DFT results

1. rhombohedral perovskite LaAlO3, complex of an O-site vacancy and an O-site vacancy: HSE06 (remark: shallow levels aren't counted) upper limit of the stable charge-state range 4 e, most negative stable charge state 0 e